First-principles data

- Ca2Zn6Ge3 (space group P-62m): r2SCAN interband part of Im ε(ω) at a photon energy of 3 eV 26, interband part of Im ε(ω) at a photon energy of 5 eV 6.9
- CaRh2Ge (space group P63/mmc): r2SCAN interband part of Im ε(ω) at a photon energy of 3 eV 7.6, interband part of Im ε(ω) at a photon energy of 5 eV 6.0